DFT results

r²SCAN ΔSCF on r²SCAN+rVV10 geometries predicts that a Zr atom (in C6H18N3Zr; bonded to 3 N, and to 3 O of the surface) of the adsorbed product of the step Zr(NMe2)4 → Zr(NMe2)3* + NMe2* on bare monoclinic HfO2(-111) (coverage 0.76 per nm²) (remark: its lab check passed, but had no case like this; its calibration, in a metal, may not carry over; the product may have lower forms; less sure for a transition metal in a compound) has an E_B(Zr 3d5/2) (adsorbate-free surface E_vac = 0, calibrated to one experimental line) of 186.31 eV.